Calculated properties

## vacant oxygen site near the boundary between the Al2O3 overlayer and indium-terminated InAs(001), 0.4 Å into the amorphous Al2O3 from interface 1, the upper cation-terminated (001) face of InAs against Al2O3, total charge 0, reaction: the O vacancy + H2 → 2 H on its cations
HISS results
remark: one path at one site in one model; the H2 is bound to the site; an end point may not be fully relaxed; may include a change elsewhere in the stack; not checked against measurements
saddle-point energy relative to the neutral site and H2 at infinite separation: 0.64 eV
formation energy of the final state from the neutral site and gas-phase H2: -0.50 eV

## an O vacancy near the interface of amorphous SiO2 on amorphous InGaZnO4 (model 2), 6.4 Å into the amorphous InGaZnO4 from interface 2, total charge 0, reaction: the O vacancy + H2 → 2 H on its cations
r²SCAN results
remark: one path at one site in one model; HSE06 and r2SCAN have different tops; not checked against measurements
saddle-point energy relative to the neutral site and H2 at infinite separation: 1.64 eV